ClH2O2Yb [P2_1/m], hafnium at the ytterbium position, dopant: Hf, 25% by LDA -> density of states within about 0.4 eV of the Fermi level 0.165 states/eV per atom
F6MoNa [Fm-3m], (001) surface plane, d_slab = 12.5 Å by SCAN+rVV10 (remark: doubtful: the run may have ended in a false, metastable or unconverged electronic or spin state) -> density of states within about 0.2 eV of the Fermi level 0.355 states/eV per atom, spin polarisation near the Fermi level 100 %, largest spin moment on one atom 0.921 μB
Hf2Zr3C5 [C2/m], (100) surface, 9.5 Å film by r²SCAN -> surface energy 3.9 J/m²
MoN4Nb3 [Amm2] by MS2 -> density of states within about 0.4 eV of the Fermi level 0.295 states/eV per atom
C3NbTaTi2 [R3m], neutral titanium-on-tantalum antisite defect, 28-atom host supercell by HSE06 -> density of states within about 0.4 eV of the Fermi level 0.435 states/eV per atom
Cd5HgTe6 [P1], bismuth at the cadmium position (site 4 of 5), 1/10 substitution by PBEsol+D3 -> computed widest gap near the Fermi level 0.290 eV, computed gap between filled and empty levels 0.000 eV
RbCuCl3 [I4/mmm], (100) surface, 13.6 Å film by r²SCAN -> electron affinity 6.2 eV
Rb2K4SbBi [P-6m2] by GGA-PBEsol -> shear modulus (Hill average) 4.79 GPa, Young's modulus (Hill average) 12.62 GPa, elastic constant C11 20.13 GPa, elastic constant C12 12.72 GPa, elastic constant C13 2.70 GPa
Ga3IrTa2 [P6_3/mmc], niobium at the tantalum position, 1/12 substitution by r²SCAN -> lattice constant a 5.110 Å, lattice constant c 8.055 Å, mean distance from the doped site to its 16 nearest neighbours 2.993 Å, change in volume per atom 0.085 %
Pb5CdSe3Te3 [P1] by TASK -> computed widest gap near the Fermi level 1.308 eV, computed gap between filled and empty levels 1.308 eV
HgZn4S4Se [Imm2] by r²SCAN -> mean electron mass 0.16 electron masses
AgFeSc2 [P4/mmm], (110) surface plane, d_slab = 4.4 Å by PBEsol+DMFT -> largest lasting moment of a d shell in the paramagnet 0.448 μB, largest instantaneous moment of a d shell 1.787 μB, mass enhancement of the quasiparticles 1.211